{"compound": "α-quartz SiO2", "space_group": "P3221", "system": "B on Si's site next to interstitial H, charge +1, spin 1/2, about C1 symmetry, nucleus: O with 1 B at 1.48 Å and 1 Si at 1.71 Å, with the most spin", "method": "HSE06", "remark": "HSE06, which gave the structure, may spread the hole too far", "Fermi contact hyperfine coupling a_iso of ¹⁷O [MHz]": -45.0, "anisotropic part b of the ¹⁷O hyperfine interaction (A∥ = a_iso + 2b) [MHz]": -97.6, "electric quadrupole interaction constant eQV_zz/h of O-17 [MHz]": 9.83, "asymmetry parameter η": 0.77, "integrated spin magnetization in the atom's Voronoi volume [electrons]": 0.606, "integrated s spin density inside the atomic PAW sphere [electrons]": 0.010}
{"compound": "monoclinic HfO2", "space_group": "P21/c", "system": "Al on Hf's site next to a vacancy of O, charge 0, spin 1/2, on the O site with 3 Hf at a mean 2.08 Å, about C1 symmetry, nucleus: O with 1 Al at 1.91 Å and 2 Hf at 2.03 to 2.05 Å, 3.69 Å from the atom with the most spin", "method": "PBEsol on HSE06 geometries", "Fermi contact hyperfine coupling a_iso of ¹⁷O [MHz]": -15.9, "anisotropic part b of the ¹⁷O hyperfine interaction (A∥ = a_iso + 2b) [MHz]": -2.48, "electric quadrupole interaction constant eQV_zz/h of O-17 [MHz]": 0.57, "integrated spin magnetization in the atom's Voronoi volume [electrons]": 0.040}